Calculated properties

formula & case & theory & remark & Ga 1s BE shift (initial state only) vs. mean Ga BE of the defect-free film [eV] & change in the atom's initial-state Ga 1s binding energy on introducing the defect [eV] \\
\hline
amorphous Ga-Zn oxide (Ga:Zn = 2:1) & Ga atom (bonded to 4 O; 3.53 Å from the defect) at interstitial H (charge +1; as a hydroxyl; nearest metals Ga at 2.3 Å, Zn at 2.4 Å, Ga at 2.5 Å, Ga at 2.5 Å and Zn at 2.6 Å) & r²SCAN & not checked against measurements; a learned potential made the glass; without the cell's charged background, about 0.2 eV higher per unit of positive charge; with the core hole its sign may differ & 0.13 & 0.05 \\